DFT results

compound & space group & theory & hole effective mass (harmonic mean over directions) [mₑ] \\
\hline
Be3ZnS2Se2 & R3m & PBE+U & 0.450 \\